Q: What does r2SCAN+rVV10//rev-vdW-DF2 give for the dissociation of adsorbed CH2NCH into adsorbed CHNCH and H on Pt(111) (remark: not checked against measurements)?
A: The reaction energy (each species adsorbed separately) is 0.04 eV.

Q: What does RPBE//rev-vdW-DF2 give for HCHO* → HCO* + H* on Rh(111) already carrying 9.9 × 10¹⁴ CO/cm² (surface cell area 1.01 nm²) (remark: not checked against measurements)?
A: The reaction energy (each species adsorbed separately) is -0.08 eV.

Task: estimate the r2SCAN+rVV10 result for the reaction Si-O + H2S → Si-SH + H-O of one molecule with one Si-O bond in porous methylated silica glass (SiCOH) containing two CH3 groups per three Si (modeled by Si27C18O45H54) (single reaction site picked for a low TS: breaking bond 1.61 Å, first shell of attacked Si 4 O, first shell of leaving O 2 Si, angle at leaving atom 146°) (remark: this method missed its lab check on reaction energies; the glass is a bond-switching model).
Answer: reaction energy (from the free gas and the empty glass, negative if favourable) 0.65 eV

Q: What does RPBE//r2SCAN+rVV10 give for the reaction O-H* + O-In(OH)2* → (O)2In(OH)* + H2O (condensation; following O-H* + InMe3 → O-InMe2* + CH4 and then O-InMe2* + H2O → O-InMe(OH)* + CH4 and then O-InMe(OH)* + H2O → O-In(OH)2* + CH4; the grafted In is bonded to one O and one OH of the surface) on hydroxylated bixbyite In2O3(111), OH_br density = 3.4 nm⁻² (br = bridging) (1.78 nm² surface cell) (remark: not checked against measurements)?
A: The reaction energy (to the separated products, at the best site found) is 0.90 eV.

Q: What does RPBE//rev-vdW-DF2 give for H loss from SiH2N(CH3)2* to give SiHN(CH3)2* and H* on the Si-terminated (210) facet of HfSi (axis convention b < c < a) (remark: not checked against measurements)?
A: The reaction energy (each species adsorbed separately) is 0.08 eV.

Task: estimate the RPBE//r2SCAN+rVV10 result for the etch step (*Ge)(*Si)GeF2 + H(g) → (*Si)GeHF2 + *Ge• (H• breaking the Ge-Ge back bond; once the site has reacted with 1 F2) on Si0.5Ge0.5(100)-(2×1), with one F on each dimer atom (at a site with one Ge that starts bonded to F at 1.72, F at 1.78, Si at 2.40 and Ge at 2.43 Å, whose 2.43 Å bond breaks, 1.22 nm² cell) (remark: not checked against measurements; one random arrangement of the alloy).
Answer: reaction energy (from the separated reactants to the product) -1.05 eV and reaction energy (from the separated reactants to the product, at the best site found) -1.21 eV

Task: estimate the r2SCAN+rVV10//rev-vdW-DF2 result for the reaction Si2H6* → 2 SiH3* on Si-terminated CoSi2(111) precovered with 2.7 (Cp) per nm² (1.49 nm² cell) (remark: not checked against measurements; the search may have missed a lower arrangement of the layer).
Answer: reaction energy (each species adsorbed separately) -0.78 eV

Q: What does r2SCAN+rVV10 give for the reaction I* + H* → HI(g) (recombinative desorption) at the two atoms of one dimer (Ge-I and Ge-H) on otherwise Cl-terminated Ge(001)-(2×1) (2.56 nm² surface cell) (remark: not checked against measurements)?
A: The reaction energy (to the separated products) is 2.29 eV.

Task: estimate the HSE06-D3(BJ)//r2SCAN+rVV10 result for the ligand transfer F* + B(OCH3)3 → OCH3* + BF(OCH3)2, which hands OCH3 to a top Hf atom (originally bonded to 5 F and 3 O) on F-terminated m-HfO2(-111) (18.3 F nm⁻²) (1.31 nm² surface cell) (remark: not checked against measurements; other bonds change too; the product has a lower form; the starting site has a lower form; the surface is metastable, as it has a lower form).
Answer: reaction energy (from the separated reactants to the separated products) -0.03 eV and desorption energy of the gaseous product 0.43 eV

Q: What does rev-vdW-DF2 on r2SCAN+rVV10 geometries give for the reaction Ge-Se + H2 → Ge-H + H-Se of one molecule with one Ge-Se bond in GeSe with an amorphous structure (single site selected for low ETS, d(Ge–Se) = 2.53 Å, θ(Ge–Se–Ge) = 99°, attacked Ge bonded to 2 Se + 1 Ge, leaving Se to 2 Ge) (remark: the same calculation in r2SCAN+rVV10 missed its lab check on reaction energies; a learned potential made the glass)?
A: The reaction energy (from the free gas and the empty glass, negative if favourable) is 0.77 eV.

Task: estimate the RPBE//r2SCAN+rVV10 result for the reaction SiH4 → SiH3* + H* (dissociative adsorption) on bare Pd(111) (1.05 nm² cell) (remark: not checked against measurements; its electronic state is in doubt).
Answer: reaction energy (from the separated reactants to the product) -1.33 eV and reaction energy (from the separated reactants to the product, at the best site found) -1.42 eV

Q: What does RPBE//rev-vdW-DF2 give for the surface reaction cyclo[C(CH3)CH2CH2CHCH]* → MeCpH* + H* over the (100) facet of Ir (MeCpH: 1-methylcyclopentadiene) (remark: not checked against measurements)?
A: The reaction energy (each species adsorbed separately) is -0.72 eV.

Task: estimate the rev-vdW-DF2 result for AlI2* → AlI* + I* on the Al-terminated Ni2Al3(10-11) surface (remark: this method puts whole depositions too far uphill).
Answer: reaction energy (each species adsorbed separately) -0.56 eV

Task: estimate the HSE06-D3(BJ)//r2SCAN+rVV10 result for the reaction Si-H* + FeCp2 → Si-Fe(C5H5)* + CpH (ligand exchange on a hydrogen-ended surface) on H-terminated Si(100)-(2×1) with one H per dimer atom (1.18 nm² surface cell) (remark: not checked against measurements; its electronic state is in doubt).
Answer: reaction energy (from the separated reactants to the separated products) 1.37 eV and desorption energy of the gaseous product -0.01 eV

Q: What does r2SCAN+rVV10 give for the ligand transfer F* + Zn(CH3)2 → CH3* + ZnF(CH3), which hands CH3 to a top In atom (originally bonded to 6 F) on InF3(01-12) facet (1.17 nm² surface cell) (remark: not checked against measurements; the product has a lower form)?
A: The reaction energy (from the separated reactants to the separated products) is 0.96 eV and the desorption energy of the gaseous product is 2.35 eV.

Task: estimate the rev-vdW-DF2//r2SCAN+rVV10 result for the ligand transfer F* + TiCl4 → Cl* + TiFCl3, which hands Cl to a top La atom (originally bonded to 9 F; already with 2 Cl in place of as many F) on LaF3(0001) (1.33 nm² cell) (remark: not checked against measurements; other bonds change too).
Answer: reaction energy (from the separated reactants to the separated products) -0.21 eV, reaction energy (from the separated reactants to the adsorbed products, before desorption) -1.27 eV and desorption energy of the gaseous product 1.06 eV

Task: estimate the r2SCAN on r2SCAN+rVV10 geometries result for the reaction Si-O + CH3OH → Si-OCH3 + H-O of one molecule with one Si-O bond in amorphous silicon oxycarbide with 9% C and no H (modelled as Si42C10O64) (at one 1.67 Å bond picked as typical, with the attacked Si bonded to 3 O and 1 C, and the leaving O to 2 Si at an angle of 131° to the bond) (remark: the same calculation in r2SCAN+rVV10 missed its lab check on reaction energies; the glass is a bond-switching model).
Answer: reaction energy (from the free gas and the empty glass, negative if favourable) 0.80 eV

Q: What does HSE06-D3(BJ)//r2SCAN+rVV10 give for the reaction O-H* + O-Fe(iPr-amd)* → (O)2Fe* + HiPr-amd (later ligand exchange; following O-H* + Fe(iPr-amd)2 → O-Fe(iPr-amd)* + HiPr-amd; the grafted Fe is bonded to one O of the surface; iPr-amd = N,N'-diisopropylacetamidinato) on amorphous SiO2 surface with an OH density of 4.1 nm⁻² (1.45 nm² surface cell) (remark: not checked against measurements; may be largely strain; one patch of a glass that a learned potential made)?
A: The reaction energy (to the separated products) is 1.42 eV, the reaction energy (to the adsorbed products, before desorption) is -0.90 eV and the desorption energy of the gaseous product is 2.33 eV.

Task: estimate the RPBE//rev-vdW-DF2 result for the reaction Ni(Me-amd)2* → Ni(Me-amd)* + Me-amd* on Al-terminated NiAl(100) (Me-amd: N,N'-dimethylacetamidinate) (remark: this method puts whole depositions too far uphill).
Answer: reaction energy (each species adsorbed separately) -0.96 eV

Q: What does rev-vdW-DF2 give for CO* decomposition to C* and O* over bromine-covered Mo(110) (6.2 Br adatoms per nm²) (surface cell area 1.12 nm²) (remark: not checked against measurements)?
A: The reaction energy (each species adsorbed separately) is -1.49 eV.

Q: What does r2SCAN+rVV10 give for the etch step *OH + *OH → *O + H2O(g) (H2O forming from OH and a neighbouring OH; once the site has reacted with 2 HBr) on bare RuO2(110) (1.18 nm² cell) (remark: not checked against measurements; r2SCAN+rVV10's magnetism here may be an artefact; the initial surface may have a lower form)?
A: The reaction energy (to the separated products) is 3.14 eV and the reaction energy (to the adsorbed products, before desorption) is 1.05 eV.

Q: What does RPBE//r2SCAN+rVV10 give for the reaction AlMe3 → AlMe2* + Me* (dissociative adsorption) on clean Ti(0001) (1.19 nm² surface cell) (remark: not checked against measurements; its electronic state is in doubt; other bonds change too; r2SCAN+rVV10's magnetism here may be an artefact)?
A: The reaction energy (from the separated reactants to the product) is -2.37 eV.

Task: estimate the rev-vdW-DF2 result for dissociation of adsorbed PF into F and P on the mixed Mo/Si-terminated (110) surface of tetragonal MoSi2 (remark: not checked against measurements).
Answer: reaction energy (each species adsorbed separately) -1.35 eV

Task: estimate the RPBE//rev-vdW-DF2 result for the splitting of surface-bound Mo(NH2)(PF3)4 into surface-bound Mo(NH)(PF3)4 and one hydrogen adatom on the (001) face of beta-Mo2N terminated by molybdenum and nitrogen (remark: this method puts whole depositions too far uphill; a bond is so stretched that an adsorbate may be little more than its pieces).
Answer: reaction energy (each species adsorbed separately) 0.04 eV